With r²SCAN+SOC, we obtain for the (112̄0) surface of YAl₂Si₂ (yttrium aluminum silicide) (P3̄m1) (4.2 Å thin film) (remark: doubtful) a density of states at the Fermi level of 0.372 states/eV per atom.
Calculations on the (110) surface of NaBi (P4/mmm) (4.9 Å film) with DFT-PBEsol yield a mean density of states in a window of roughly ±0.2 eV centred on EF of 0.339 states/eV per atom.